First-principles data

WO$_3$ (P2$_1$/c, #14), Fe$_\text{i}$ center by DD-RSH-CAM => distance between Fe and its nearest neighbor O in the +6 charge state 2.00 angstrom, distance between Fe and its nearest neighbor O in the +3 charge state 2.04 angstrom, distance between Fe and its nearest neighbor O in the +2 charge state 2.06 angstrom, distance between Fe and its nearest neighbor O in the +1 charge state 2.08 angstrom
B-Nb2O5 (C2/c), interstitial Fe by DD-RSH-CAM => distance between Fe and its nearest neighbor O in the +6 charge state 1.91 angstrom, distance between Fe and its nearest neighbor O in the +3 charge state 1.93 angstrom, distance between Fe and its nearest neighbor O in the +2 charge state 1.97 angstrom, distance between Fe and its nearest neighbor O in the +1 charge state 1.95 angstrom, distance between Fe and its nearest neighbor O in the 0 charge state 1.95 angstrom